RPBE//rev-vdW-DF2 run on reaction Al(N(CH3)2)(CH3)2* → Al(CH3)2* + N(CH3)2* on Mo(321) (remark: this method puts whole depositions too far uphill) finished: ΔrE for separately adsorbed species = -0.85 eV
rev-vdW-DF2 run on reaction Ru(Me-amd)2* + H* → Ru(Me-amd)* + HMe-amd* on Ru(0001), HMe-amd: N,N'-dimethylacetamidine, Me-amd: N,N'-dimethylacetamidinate (remark: this method puts whole depositions too far uphill) finished: ΔrE for separately adsorbed species = 0.49 eV